When CdSnO3 [R3c, rhombohedral] is calculated with SCAN, the electron band mass is 0.18 m₀.
We ran HISS+SOC on MgPb2SnTe4 [C2/m] and found that its computed energy band gap is 0.44 eV.
When RbBrCl2 [R-3m] is calculated with DFT-LDA, the single-crystal elastic constant C13 is 7.81 GPa, the single-crystal elastic constant C33 is 52.70 GPa, the single-crystal elastic constant C44 is 7.88 GPa, the Poisson's ratio (Hill) is 0.305, the longitudinal wave velocity of the polycrystalline aggregate is 2.985 km/s and the transverse wave speed c_T in a polycrystalline solid is 1.581 km/s.
When ordered Al0.2Sc0.6Ga0.2N [R3m, rhombohedral] is calculated with DFT (PBEsol), the θ_D from elastic constants is 824.7 K.